DFT results

We ran TM on ZrTi2PdNi3P4 (space group Pm) (+3% biaxial strain in the (001) plane) and found that its density of states within about 0.4 eV of the Fermi level is 0.463 states/eV per atom.